{"formula": "4H-SiC (P63mc) with B on 2.78% of the Si sites (1.3×10²¹ cm⁻³)", "case": "periodic array of neutral dopants, site beside 4 C (hexagonal), at the undoped r2SCAN lattice, site symmetry 3m, no spin-orbit coupling", "xc": "DFT (r2SCAN)", "remark": "not checked against measurements; another form is close in energy, and other methods may prefer it", "Fermi level position below the valence band maximum of the undoped host at the same hole concentration with a jellium background [eV]": 0.196}
{"formula": "crystalline germanium (Fd-3m) with 6.8×10²⁰ cm⁻³ of thallium impurities occupying 1.56% of the lattice sites", "case": "regularly spaced neutral dopants, constrained to the pristine r2SCAN cell, no SO coupling, CBM assigned to the L point", "xc": "HSE06 on r2SCAN geometries", "remark": "not checked against measurements", "VBM position above E_F [eV]": 0.306, "E_CBM − E_F [eV]": 0.910}
{"formula": "V-doped 2H-WS₂ (P63/mmc) with 2% of W sites substituted (3.7×10²⁰ cm⁻³)", "case": "bulk layered material, ordered neutral dopants, lattice constants fixed at pristine r2SCAN+rVV10 values, SOC neglected", "xc": "LAK on r2SCAN+rVV10 geometries", "remark": "not checked against measurements", "VBM position above E_F [eV]": 0.250, "E_CBM − E_F [eV]": 1.408}
{"formula": "Ta-doped 2H-MoSe₂ (P63/mmc) with 4.17% of Mo sites substituted (6.7×10²⁰ cm⁻³)", "case": "bulk layered material, ordered neutral dopants, lattice constants fixed at pristine r2SCAN+rVV10 values, SOC neglected", "xc": "LAK on r2SCAN+rVV10 geometries", "remark": "not checked against measurements", "depth of E_F below the valence-band edge for rigid undoped-host bands with the same hole count [eV]": 0.292, "DOS(E_F) of the pristine host under equivalent rigid-band hole doping [per eV per cm³]": 3.9e+21}
{"formula": "InP (F-43m) at a substitutional Si doping level of 6.1×10²⁰ cm⁻³ (P-site dopant fraction x = 3.12%)", "case": "periodic impurity array (q = 0), undoped r2SCAN+rVV10 latt. params., w/o SOC", "xc": "DFT (r2SCAN)", "remark": "not checked against measurements", "Fermi level position below the valence band maximum of the undoped host at the same hole concentration with a jellium background [eV]": 0.175}
{"formula": "SiGe (F-43m) at a substitutional B doping level of 7.3×10²⁰ cm⁻³ (Si-site dopant fraction x = 3.12%)", "case": "ordered-alloy model without spin-orbit coupling, periodic arrangement of neutral dopant atoms, undoped bulk r2SCAN cell dimensions", "xc": "LAK on r2SCAN geometries", "remark": "not checked against measurements", "VBM position above E_F [eV]": 0.288, "E_CBM − E_F [eV]": 1.385}
{"formula": "3C polytype of SiC (F-43m) in which boron substitutes for 0.926% of the silicon atoms (4.5×10²⁰ dopants per cm³)", "case": "periodic dopants in charge state q = 0, undoped lattice parameters from r2SCAN, w/o SOC", "xc": "TASK on r2SCAN geometries", "remark": "not checked against measurements", "Fermi level position below the valence band maximum of the undoped host at the same hole concentration with a jellium background [eV]": 0.068}
{"formula": "B-doped 3C-SiC (F-43m) with 3.12% of the C sites substituted (1.5×10²¹ cm⁻³)", "case": "periodic dopants in charge state q = 0, undoped lattice parameters from r2SCAN, w/o SOC", "xc": "DFT (r2SCAN)", "remark": "not checked against measurements", "VBM position above E_F [eV]": 0.127, "E_CBM − E_F [eV]": 1.628}
{"formula": "InP (F-43m) with 6.25% of the P atoms replaced by Si (1.2×10²¹ cm⁻³)", "case": "periodic impurity array (q = 0), undoped r2SCAN+rVV10 latt. params., w/o SOC", "xc": "DFT (r2SCAN)", "remark": "not checked against measurements", "Fermi level position below the valence band maximum of the undoped host at the same hole concentration with a jellium background [eV]": 0.271}
{"formula": "Ge (Fd-3m) with Ga on 3.12% of the Ge sites (1.4×10²¹ cm⁻³)", "case": "periodic array of neutral dopants, at the undoped r2SCAN lattice, no spin-orbit coupling, conduction band edge taken at L", "xc": "HSE06 on r2SCAN geometries", "remark": "not checked against measurements", "VBM position above E_F [eV]": 0.481, "E_CBM − E_F [eV]": 1.163}
{"formula": "Ge (Fd-3m) with Al on 0.463% of the Ge sites (2.0×10²⁰ cm⁻³)", "case": "periodic array of neutral dopants, at the undoped r2SCAN lattice, no spin-orbit coupling, conduction band edge taken at L", "xc": "DFT (r2SCAN)", "remark": "not checked against measurements", "depth of E_F below the valence-band edge for rigid undoped-host bands with the same hole count [eV]": 0.153, "DOS(E_F) of the pristine host under equivalent rigid-band hole doping [per eV per cm³]": 2.1e+21}
{"formula": "InAs (F-43m) with 6.25% of the In atoms replaced by Mg (1.1×10²¹ cm⁻³)", "case": "periodic impurity array (q = 0), undoped r2SCAN+rVV10 latt. params., w/o SOC", "xc": "LAK on r2SCAN geometries", "remark": "not checked against measurements", "Fermi level position below the valence band maximum of the undoped host at the same hole concentration with a jellium background [eV]": 0.271}
{"formula": "crystalline germanium (Fd-3m) with 3.4×10²⁰ cm⁻³ of aluminum impurities occupying 0.781% of the lattice sites", "case": "regularly spaced neutral dopants, constrained to the pristine r2SCAN cell, no SO coupling, CBM assigned to the L point", "xc": "TASK on r2SCAN geometries", "remark": "not checked against measurements", "depth of E_F below the valence-band edge for rigid undoped-host bands with the same hole count [eV]": 0.235, "DOS(E_F) of the pristine host under equivalent rigid-band hole doping [per eV per cm³]": 2.3e+21}
{"formula": "As-doped 2H-WS₂ (P63/mmc) with 1.56% of S sites substituted (5.7×10²⁰ cm⁻³)", "case": "bulk layered material, ordered neutral dopants, lattice constants fixed at pristine r2SCAN+rVV10 values, SOC neglected", "xc": "r2SCAN on r2SCAN+rVV10 geometries", "remark": "not checked against measurements", "Fermi level position below the valence band maximum of the undoped host at the same hole concentration with a jellium background [eV]": 0.356}
{"formula": "As-doped 2H-MoSe₂ (P63/mmc) with 1.56% of Se sites substituted (5.0×10²⁰ cm⁻³)", "case": "bulk layered material, ordered neutral dopants, lattice constants fixed at pristine r2SCAN+rVV10 values, SOC neglected", "xc": "TASK on r2SCAN+rVV10 geometries", "remark": "not checked against measurements; the sampled k-points may miss some valleys", "VBM position above E_F [eV]": 0.218, "E_CBM − E_F [eV]": 1.395}
{"formula": "crystalline germanium (Fd-3m) with 3.4×10²⁰ cm⁻³ of indium impurities occupying 0.781% of the lattice sites", "case": "regularly spaced neutral dopants, constrained to the pristine r2SCAN cell, no SO coupling, CBM assigned to the L point", "xc": "LAK on r2SCAN geometries", "remark": "not checked against measurements", "depth of E_F below the valence-band edge for rigid undoped-host bands with the same hole count [eV]": 0.209, "DOS(E_F) of the pristine host under equivalent rigid-band hole doping [per eV per cm³]": 2.6e+21}